Calculated properties

gaseous SnF4(NH3) was studied in PBE0-D3(BJ), where its shortest centre–ligand Sn–F bond length equals 1.895 Å, its maximum centre–ligand Sn–F bond distance equals 1.912 Å, its d(Sn-N), centre to ligand equals 2.257 Å, its IAO atomic charge at the Sn center equals 2.14 e and its q_Bader(Sn), central atom equals 2.71 e.